Simulation summary

indium gallium zinc oxide (space group R3m), H at an interstitial site (Hᵢ), ordered model, q = +1, n_def = 1×10²⁰ cm⁻³, without phonon-carrier scattering | r2SCAN + T-matrix and Boltzmann transport (remark: this method missed its lab check on dopants that give free carriers; the defect's scattering is probably a little low; the real, disordered material conducts heat much less well; rough, as an atom is too loosely held to be harmonic) | mean phonon-defect scattering rate from the force-constant change alone (1.5 THz): 13 ns⁻¹
bixbyite indium oxide, substitutional Na impurity at the In site (Na_In), In(C2) site, q = -2, without phonon-carrier scattering, n_def = 1e20 cm⁻³ | r2SCAN + T-matrix and Boltzmann transport (remark: this method missed its lab check on dopants that give free carriers; the defect's scattering is probably a little low; the change in the bonds probably reaches beyond the atoms calculated) | mean phonon-defect scattering rate from the force-constant change alone (0.5 THz): 0.017 ns⁻¹ | mean phonon-defect scattering rate from the force-constant change alone (1 THz): 0.29 ns⁻¹ | mean phonon-defect scattering rate from the force-constant change alone (1.5 THz): 1.8 ns⁻¹ | mean phonon-defect scattering rate from the force-constant change alone (2 THz): 11 ns⁻¹ | mean phonon-defect scattering rate from the force-constant change alone (3 THz): 65 ns⁻¹ | mean phonon-defect scattering rate from the force-constant change alone (4 THz): 78 ns⁻¹